Simulation summary

When La3Ag in P63/mmc (at 1 GPa) is calculated with PBEsol, the change in volume is -2.192 %.